First-principles data

r2SCAN+rVV10 predicts that the (11$\bar{2}$0) face of trigonal ordered In$_{0.5}$Ga$_{0.5}$Sb in P3m1, No. 156 (thickness t = 8.9 Å) has an EA of 3.86 eV. GGA-PBEsol predicts that orthorhombic HfW$_{3}$O$_{8}$ in Pmmm, No. 47 has a D$_{calc}$ of 10.41 g/cc, an average nearest-neighbour interatomic distance of 1.993 Å, an a-axis length of 2.807 Å, a b-axis lattice constant of 6.942 Å, a c of 7.027 Å and a mean bond length at the W site for 6-fold coordination of 2.026 Å.